DFT results

- AlMn<sub>3</sub>LaN<sub>4</sub> (space group P-4, no. 81): DFT-r2SCAN magnetic moment 0.00 μ_B/atom
- ScNi<sub>3</sub>Ca<sub>4</sub>Na<sub>2</sub>O<sub>12</sub> (space group C2, no. 5): DFT-r2SCAN magnetic moment 0.05 μ_B/atom
- Al<sub>4</sub>Ir<sub>2</sub>Mn (space group R-3m, no. 166): DFT-r2SCAN mean atomic volume 14.9 Å3/atom
- VGaFe<sub>2</sub>O<sub>6</sub> (space group Pna2<sub>1</sub>, no. 33): r2SCAN+U magnetic moment 0.00 μ_B/atom
- NbGa3B2 (space group P-1): DFT-r2SCAN mean atomic volume 14.4 Å3/atom
- MnCaBa<sub>2</sub>Se<sub>4</sub> (space group Cmc2<sub>1</sub>, no. 36): DFT-r2SCAN mean atomic volume 30.8 Å3/atom
- AgSiTe2 (space group Pc): r2SCAN+rVV10 enthalpy of formation -0.08 eV atom⁻¹
- MgSiO<sub>5</sub>Te (space group R-3, no. 148): r2SCAN+rVV10 enthalpy of formation -2.34 eV atom⁻¹
- AlCo<sub>4</sub>MoTi<sub>2</sub> (space group P4/mmm, no. 123), (102) face: DFT-r2SCAN E<sub>surf</sub> 2.77 J m⁻²
- InTbSb<sub>2</sub> (space group P2<sub>1</sub>/m, no. 11): r2SCAN+rVV10 volumetric mass density 7.97 g/cm3, energy above the convex hull of competing phases 85 meV per atom, density of states at the Fermi level 0.20 per eV per atom
- Mo3Bi (space group Pmma): r2SCAN+rVV10 mean atomic volume 20.0 Å3/atom
- Au2AgGa (space group Pnma): DFT-r2SCAN mean atomic volume 17.6 Å3/atom